low cristobalite (silica) by PBE → energy difference ΔE with respect to the C2221 phase -1.02 meV atom⁻¹